Compound; Space group; System; Functional; Remark; Energy relative to the Pm order with 35% unlike pairs [meV/atom]
W4S5Se3; Pm, No. 6; Pm order with 45% unlike pairs; DFT-LDA; doubtful: it includes the strain energy of another functional's geometry; -5.139